According to optB88-vdW, spinel Co₃O₄ (P = 4.5 GPa) has a maximum local spin moment of 2.211 Bohr magnetons. Measurements on Co3O4 (spinel, Fd-3m) at ambient pressure find an ordered moment of 3.4 μB (for Co, neutron diffraction). At the SCAN level, rutile MnF2 (P42/mnm) (+3.6% biaxial strain in the (001) plane) (remark: not the ground state) shows a maximum local spin moment of 4.538 Bohr magnetons. Measurements on unstrained MnF2 (rutile, P42/mnm) find an ordered moment of 5 μB (for Mn). At the GGA-PBE level, Sr₂GaMnO₅F (Pmmm) ([100], [001] shear strain component = +1.5%) (remark: not the ground state) shows a maximum local spin moment of 2.575 Bohr magnetons. At the r²SCAN level, AgV6O15F (Amm2) shows a maximum local spin moment of 0.000 Bohr magnetons. At the PBE+U level, Li4Cu2Fe2O7 (C2/c) shows a maximum local spin moment of 4.260 Bohr magnetons. At the r²SCAN level, Li₅V₈O₁₆ (lithium vanadium oxide) (P1̄) shows a maximum local spin moment of 1.740 Bohr magnetons. According to HSE, Hf₂TaTiO₈ (hafnium tantalum titanium oxide) (Pm) has a maximum local spin moment of 0.682 Bohr magnetons. According to GGA-PBE, Li₂Fe₃TeO₈ (P6₃mc) (biaxially strained by +4.5% in the (0001) plane) has a maximum local spin moment of 3.911 Bohr magnetons, an energy relative to the unstrained structure of 23.39 meV per atom and an average in-plane stress (σ_xx + σ_yy)/2 (tensile > 0) of 7.923 GPa.